Experiment gives BAs (F-43m) a band gap of 1.82 eV (zincblende). We ran an optimally tuned hybrid with spin-orbit coupling on zinc blende boron arsenide and found that its calculated E_gap is 1.87 eV. When PbCsH3 [R3m] is calculated with DFT (r2SCAN), the calculated E_gap is 2.09 eV. We ran DFT (r2SCAN) on WSi12As6 [P-1] and found that its calculated E_gap is 0.00 eV. When Ga2In2Tl2Te9 [P-4] is calculated with r²SCAN+rVV10, the calculated E_gap is 0.94 eV. We ran hybrid DFT (HSE06) on Al4Os4Ge3 [P-4c2] and found that its calculated E_gap is 1.33 eV. We ran hybrid DFT (HSE06) on Rb3Ag2GaS4 [Pna21] and found that its calculated E_gap is 3.07 eV. When layered alpha-lithium aluminate is calculated with DD-r²SCANH, the calculated E_gap is 10.67 eV. We ran hybrid DFT (HSE06) on LuAP (LuAP) and found that its calculated E_gap is 7.76 eV. We ran r²SCAN+rVV10 on BiSr2I [Fd-3m] and found that its calculated E_gap is 1.17 eV. In the lab, Lu2S3 (R-3c) shows a band gap of 3.18 eV (corundum). We ran hybrid DFT (HSE06) on ε-lutetium sulfide and found that its calculated E_gap is 3.49 eV. We ran DFT (r2SCAN) on Tl2BiInS4 [C2/m] and found that its calculated E_gap is 1.09 eV. When SnMnN2 [Pna21] is calculated with r²SCAN+rVV10, the calculated E_gap is 0.21 eV.